1. polar orthorhombic (Pca21) Hf0.5Zr0.5O2 with Sr on 3.12% of the cation sites and compensating vacancies on 1.56% of the O sites, (111) film at 0% biaxial strain, one quasi-random Zr16Hf15SrO63 cell: r2SCAN+rVV10 mean Bader charge of Sr 1.59 e, mean Bader charge of Hf 2.73 e, mean Bader charge of Zr 2.69 e, mean Bader charge of O -1.36 e
2. Sr-doped monoclinic HfO₂ (P21/c) with Sr on 3.12% of cation sites and charge-compensating vacancies on 1.56% of O sites, coherent with the (001) plane of the polar phase at -2% biaxial strain, in its own most stable orientation, one SQS supercell (Hf₃₁SrO₆₃): r2SCAN+rVV10 mean Bader charge of Sr 1.59 e, mean Bader charge of Hf 2.71 e, mean Bader charge of O -1.36 e
3. P42/nmc-phase ZrO₂ whose cation sites are 3.12% Sr and whose O sites are 1.56% vacant, the vacancies compensating the dopant, coherent with the (001) plane of the polar phase at -2% biaxial strain, in its own most stable orientation, one SQS supercell (Zr₃₁SrO₆₃): r2SCAN+rVV10 mean Bader charge of Sr 1.59 e, mean Bader charge of Zr 2.69 e, mean Bader charge of O -1.35 e
4. Sr-doped monoclinic ZrO₂ (P21/c) with Sr on 6.25% of cation sites and charge-compensating vacancies on 3.12% of O sites, coherent with the (001) plane of the polar phase at +2% biaxial strain, in its own most stable orientation, one SQS supercell (Zr₃₀Sr₂O₆₂): r2SCAN+rVV10 (remark: the monoclinic phase is strongly distorted) mean Bader charge of Sr 1.59 e, mean Bader charge of Zr 2.67 e, mean Bader charge of O -1.35 e